{"formula": "diamond cubic Si", "case": "As_i defect, charge 0, spin 1/2, about Cs symmetry, nucleus: Si with 4 Si at 2.31 to 2.38 Å, 2.83 Å from the atom with the most spin, mean of 2 alike", "xc": "r²SCAN on HSE06 geometries", "net spin on the atom (in its Voronoi cell) [electrons]": 0.026}
{"formula": "4H-SiC", "case": "Cl_C-V_Si pair, 4H polytype, charge +2, spin 3/2, on the hexagonal site of Si and the quasi-cubic site of C, about Cs symmetry, nucleus: Si with 4 C at 1.85 to 1.90 Å, 1.85 Å from the atom with the most spin, mean of 2 alike", "xc": "HSE06 hybrid DFT", "remark": "a state with opposed spins is lower; the ground state is unsure", "net spin on the atom (in its Voronoi cell) [electrons]": 0.010, "net s spin on the atom (in its PAW sphere) [electrons]": -0.004, "net p spin on the atom (in its PAW sphere) [electrons]": -0.009, "net d spin on the atom (in its PAW sphere) [electrons]": 0.011}